Calculations on holes in the valence band of Gd2S3-type Y₂O₃ with r2SCAN+SOC yield a Seebeck coefficient at 600 K and a carrier concentration of 1e+18 cm⁻³ of 815 uV/K, a Seebeck coefficient at 600 K and a carrier concentration of 1e+19 cm⁻³ of 616 uV/K, a Seebeck coefficient at 600 K and a carrier concentration of 1e+20 cm⁻³ of 418 uV/K and a Seebeck coefficient at 600 K and a carrier concentration of 1e+21 cm⁻³ of 221 uV/K. Calculations on free carriers (electrons) in tetragonal perovskite SrTaO₂N with r2SCAN+SOC (remark: The undoped crystal's own electrons and holes change the coefficient by 10 μV/K or more up to 10¹⁸ per cm³ at 900 K, and the second set's often at heavier doping and lower temperature too. Those values hang on the gap, and on giving electrons and holes the same relaxation time. r2SCAN usually makes a gap too narrow. HSE06 gives these bands a gap of 1.94 eV) yield a Seebeck coefficient at 600 K and a carrier concentration of 1e+18 cm⁻³ of -640 uV/K, a Seebeck coefficient at 600 K and a carrier concentration of 1e+19 cm⁻³ of -444 uV/K, a Seebeck coefficient at 600 K and a carrier concentration of 1e+20 cm⁻³ of -262 uV/K and a Seebeck coefficient at 600 K and a carrier concentration of 1e+21 cm⁻³ of -101 uV/K. Calculations on free carriers (electrons) in SrMgZnF₆ (strontium magnesium zinc fluoride) (space group P3̄1c) with r2SCAN+SOC yield a Seebeck coefficient at 600 K and a carrier concentration of 1e+18 cm⁻³ of -504 uV/K, a Seebeck coefficient at 600 K and a carrier concentration of 1e+19 cm⁻³ of -309 uV/K and a Seebeck coefficient at 600 K and a carrier concentration of 1e+20 cm⁻³ of -136 uV/K. Calculations on holes in the valence band of RhSbP (space group P2₁/c) with HSE06+SOC yield a Seebeck coefficient at 600 K and a carrier concentration of 1e+18 cm⁻³ of 599 uV/K, a Seebeck coefficient at 600 K and a carrier concentration of 1e+19 cm⁻³ of 410 uV/K, a Seebeck coefficient at 600 K and a carrier concentration of 1e+20 cm⁻³ of 231 uV/K and a Seebeck coefficient at 600 K and a carrier concentration of 1e+21 cm⁻³ of 92 uV/K. Calculations on electrons in Ba4Si2Te5Se3 (space group P1) with HSE06+SOC yield a Seebeck coefficient at 600 K and a carrier concentration of 1e+18 cm⁻³ of -610 uV/K, a Seebeck coefficient at 600 K and a carrier concentration of 1e+19 cm⁻³ of -412 uV/K, a Seebeck coefficient at 600 K and a carrier concentration of 1e+20 cm⁻³ of -219 uV/K and a Seebeck coefficient at 600 K and a carrier concentration of 1e+21 cm⁻³ of -63 uV/K. Calculations on free carriers (electrons) in Ba₂MoO₃F₄ (space group Cc) with r2SCAN+SOC yield a Seebeck coefficient at 600 K and a carrier concentration of 1e+18 cm⁻³ of -759 uV/K, a Seebeck coefficient at 600 K and a carrier concentration of 1e+19 cm⁻³ of -560 uV/K, a Seebeck coefficient at 600 K and a carrier concentration of 1e+20 cm⁻³ of -362 uV/K and a Seebeck coefficient at 600 K and a carrier concentration of 1e+21 cm⁻³ of -165 uV/K. Calculations on free carriers (electrons) in stannite-type Cu₂ZnGeSe₄ with r2SCAN+SOC (remark: The undoped crystal's own electrons and holes change the coefficient by 10 μV/K or more up to 10¹⁸ per cm³ at 300 K, up to 10¹⁹ at 600 K and up to 10²⁰ at 900 K, and the second set's often at heavier doping and lower temperature too. Those values hang on the gap, and on giving electrons and holes the same relaxation time. r2SCAN usually makes a gap too narrow. HSE06 gives these bands a gap of 0.73 eV) yield a Seebeck coefficient at 600 K and a carrier concentration of 1e+18 cm⁻³ of -107 uV/K, a Seebeck coefficient at 600 K and a carrier concentration of 1e+19 cm⁻³ of -160 uV/K and a Seebeck coefficient at 600 K and a carrier concentration of 1e+20 cm⁻³ of -117 uV/K. With r2SCAN+SOC, we obtain for holes in the valence band of BaB₂O₄ (space group R3̄c) a Seebeck coefficient at 600 K and a carrier concentration of 1e+18 cm⁻³ of 751 uV/K, a Seebeck coefficient at 600 K and a carrier concentration of 1e+19 cm⁻³ of 553 uV/K, a Seebeck coefficient at 600 K and a carrier concentration of 1e+20 cm⁻³ of 354 uV/K and a Seebeck coefficient at 600 K and a carrier concentration of 1e+21 cm⁻³ of 150 uV/K. With r2SCAN+SOC, we obtain for free carriers (electrons) in ordered Hg₀.₄Cd₀.₄Zn₀.₂Te (space group I4̄m2) (remark: The undoped crystal's own electrons and holes change the coefficient by 10 μV/K or more up to 10¹⁸ per cm³ at 600 K and up to 10¹⁸ at 900 K, and the second set's often at heavier doping and lower temperature too. Those values hang on the gap, and on giving electrons and holes the same relaxation time. r2SCAN usually makes a gap too narrow. HSE06 gives these bands a gap of 0.60 eV) a Seebeck coefficient at 600 K and a carrier concentration of 1e+18 cm⁻³ of -190 uV/K and a Seebeck coefficient at 600 K and a carrier concentration of 1e+19 cm⁻³ of -85 uV/K. Calculations on free carriers (electrons) in LaAlH₆ (lanthanum aluminum hydride) (space group R3̄m) with HSE06+SOC yield a Seebeck coefficient at 600 K and a carrier concentration of 1e+18 cm⁻³ of -592 uV/K, a Seebeck coefficient at 600 K and a carrier concentration of 1e+19 cm⁻³ of -398 uV/K, a Seebeck coefficient at 600 K and a carrier concentration of 1e+20 cm⁻³ of -226 uV/K and a Seebeck coefficient at 600 K and a carrier concentration of 1e+21 cm⁻³ of -98 uV/K. Calculations on holes in the valence band of BaGa₂B₂O₇ (space group Cmcm) with r2SCAN+SOC yield a Seebeck coefficient at 600 K and a carrier concentration of 1e+18 cm⁻³ of 797 uV/K, a Seebeck coefficient at 600 K and a carrier concentration of 1e+19 cm⁻³ of 599 uV/K, a Seebeck coefficient at 600 K and a carrier concentration of 1e+20 cm⁻³ of 400 uV/K and a Seebeck coefficient at 600 K and a carrier concentration of 1e+21 cm⁻³ of 202 uV/K. With r2SCAN+SOC, we obtain for holes in the valence band of ordered CdTe₀.₂₅Se₀.₇₅ (space group R3m) (remark: The undoped crystal's own electrons and holes change the coefficient by 10 μV/K or more up to 10¹⁹ per cm³ at 600 K and up to 10¹⁹ at 900 K, and the second set's often at heavier doping and lower temperature too. Those values, of which some even have their sign reversed, hang on the gap, and on giving electrons and holes the same relaxation time. r2SCAN usually makes a gap too narrow. HSE06 gives these bands a gap of 0.63 eV) a Seebeck coefficient at 600 K and a carrier concentration of 1e+18 cm⁻³ of 45 uV/K, a Seebeck coefficient at 600 K and a carrier concentration of 1e+19 cm⁻³ of 263 uV/K and a Seebeck coefficient at 600 K and a carrier concentration of 1e+20 cm⁻³ of 96 uV/K. Calculations on free carriers (electrons) in ilmenite-type ZnSnO₃ with r2SCAN+SOC yield a Seebeck coefficient at 600 K and a carrier concentration of 1e+18 cm⁻³ of -394 uV/K, a Seebeck coefficient at 600 K and a carrier concentration of 1e+19 cm⁻³ of -204 uV/K and a Seebeck coefficient at 600 K and a carrier concentration of 1e+20 cm⁻³ of -66 uV/K. Calculations on holes in the valence band of Hf₃SiO₈ (space group I4̄2m) with HSE06+SOC yield a Seebeck coefficient at 600 K and a carrier concentration of 1e+18 cm⁻³ of 816 uV/K, a Seebeck coefficient at 600 K and a carrier concentration of 1e+19 cm⁻³ of 618 uV/K, a Seebeck coefficient at 600 K and a carrier concentration of 1e+20 cm⁻³ of 421 uV/K and a Seebeck coefficient at 600 K and a carrier concentration of 1e+21 cm⁻³ of 230 uV/K. Calculations on free carriers (electrons) in TlBSe₃ (space group Cc) with r2SCAN+SOC (remark: The undoped crystal's own electrons and holes change the coefficient by 10 μV/K or more up to 10¹⁸ per cm³ at 900 K, and the second set's often at heavier doping and lower temperature too. Those values hang on the gap, and on giving electrons and holes the same relaxation time. r2SCAN usually makes a gap too narrow. HSE06 gives these bands a gap of 1.56 eV) yield a Seebeck coefficient at 600 K and a carrier concentration of 1e+18 cm⁻³ of -540 uV/K, a Seebeck coefficient at 600 K and a carrier concentration of 1e+19 cm⁻³ of -345 uV/K, a Seebeck coefficient at 600 K and a carrier concentration of 1e+20 cm⁻³ of -169 uV/K and a Seebeck coefficient at 600 K and a carrier concentration of 1e+21 cm⁻³ of -61 uV/K. With HSE06+SOC, we obtain for free carriers (electrons) in YMoN₃ (yttrium molybdenum nitride) (space group Ama2) a Seebeck coefficient at 600 K and a carrier concentration of 1e+18 cm⁻³ of -611 uV/K, a Seebeck coefficient at 600 K and a carrier concentration of 1e+19 cm⁻³ of -413 uV/K, a Seebeck coefficient at 600 K and a carrier concentration of 1e+20 cm⁻³ of -218 uV/K and a Seebeck coefficient at 600 K and a carrier concentration of 1e+21 cm⁻³ of -51 uV/K. With HSE06+SOC, we obtain for free carriers (electrons) in Ba(PF₆)F (space group P1̄) a Seebeck coefficient at 600 K and a carrier concentration of 1e+18 cm⁻³ of -518 uV/K, a Seebeck coefficient at 600 K and a carrier concentration of 1e+19 cm⁻³ of -321 uV/K and a Seebeck coefficient at 600 K and a carrier concentration of 1e+20 cm⁻³ of -142 uV/K. Calculations on free carriers (electrons) in Ba₃TeS₂ (space group P3̄m1) with HSE06+SOC yield a Seebeck coefficient at 600 K and a carrier concentration of 1e+18 cm⁻³ of -586 uV/K, a Seebeck coefficient at 600 K and a carrier concentration of 1e+19 cm⁻³ of -389 uV/K, a Seebeck coefficient at 600 K and a carrier concentration of 1e+20 cm⁻³ of -200 uV/K and a Seebeck coefficient at 600 K and a carrier concentration of 1e+21 cm⁻³ of -58 uV/K. Calculations on free carriers (electrons) in ordered Cs₀.₅Li₀.₅Br (space group P4/nmm) with r2SCAN+SOC yield a Seebeck coefficient at 600 K and a carrier concentration of 1e+18 cm⁻³ of -454 uV/K, a Seebeck coefficient at 600 K and a carrier concentration of 1e+19 cm⁻³ of -261 uV/K and a Seebeck coefficient at 600 K and a carrier concentration of 1e+20 cm⁻³ of -100 uV/K. Calculations on free carriers (electrons) in InS (indium sulfide) (space group I4/mmm) with r2SCAN+SOC (remark: The undoped crystal's own electrons and holes change the coefficient by 10 μV/K or more up to 10¹⁹ per cm³ at 600 K and up to 10²⁰ at 900 K, and the second set's often at heavier doping and lower temperature too. Those values hang on the gap, and on giving electrons and holes the same relaxation time. r2SCAN usually makes a gap too narrow. HSE06 gives these bands a gap of 0.63 eV) yield a Seebeck coefficient at 600 K and a carrier concentration of 1e+18 cm⁻³ of -60 uV/K, a Seebeck coefficient at 600 K and a carrier concentration of 1e+19 cm⁻³ of -296 uV/K, a Seebeck coefficient at 600 K and a carrier concentration of 1e+20 cm⁻³ of -176 uV/K and a Seebeck coefficient at 600 K and a carrier concentration of 1e+21 cm⁻³ of -53 uV/K. Calculations on free carriers (electrons) in C₈H₅N₄NaO₄ (space group P1̄) with HSE06+SOC (remark: The electrons are so heavy that they may hop rather than move in bands, which the calculation assumes) yield a Seebeck coefficient at 600 K and a carrier concentration of 1e+18 cm⁻³ of -721 uV/K, a Seebeck coefficient at 600 K and a carrier concentration of 1e+19 cm⁻³ of -522 uV/K, a Seebeck coefficient at 600 K and a carrier concentration of 1e+20 cm⁻³ of -324 uV/K and a Seebeck coefficient at 600 K and a carrier concentration of 1e+21 cm⁻³ of -122 uV/K. Calculations on free carriers (electrons) in NaZnZr₂F₁₁ (sodium zinc zirconium fluoride) (space group C2/m) with HSE06+SOC (remark: The electrons are so heavy that they may hop rather than move in bands, which the calculation assumes) yield a Seebeck coefficient at 600 K and a carrier concentration of 1e+18 cm⁻³ of -800 uV/K, a Seebeck coefficient at 600 K and a carrier concentration of 1e+19 cm⁻³ of -601 uV/K, a Seebeck coefficient at 600 K and a carrier concentration of 1e+20 cm⁻³ of -402 uV/K and a Seebeck coefficient at 600 K and a carrier concentration of 1e+21 cm⁻³ of -197 uV/K. Calculations on free carriers (electrons) in BaCu₃InS₄ (barium copper indium sulfide) (space group Ama2) with r2SCAN+SOC yield a Seebeck coefficient at 600 K and a carrier concentration of 1e+18 cm⁻³ of -415 uV/K, a Seebeck coefficient at 600 K and a carrier concentration of 1e+19 cm⁻³ of -225 uV/K and a Seebeck coefficient at 600 K and a carrier concentration of 1e+20 cm⁻³ of -80 uV/K. Calculations on free carriers (electrons) in ErS₂ (erbium sulfide) (space group P4/nmm) with r2SCAN+SOC (remark: The undoped crystal's own electrons and holes change the coefficient by 10 μV/K or more up to 10²¹ per cm³ at 300 K, up to 10²¹ at 600 K and up to 10²¹ at 900 K, and the second set's often at heavier doping and lower temperature too. Those values, of which some even have their sign reversed, hang on the overlap, and on giving electrons and holes the same relaxation time. r2SCAN can close a real gap) yield a Seebeck coefficient at 600 K and a carrier concentration of 1e+18 cm⁻³ of 1 uV/K, a Seebeck coefficient at 600 K and a carrier concentration of 1e+19 cm⁻³ of 1 uV/K, a Seebeck coefficient at 600 K and a carrier concentration of 1e+20 cm⁻³ of 1 uV/K and a Seebeck coefficient at 600 K and a carrier concentration of 1e+21 cm⁻³ of 1 uV/K.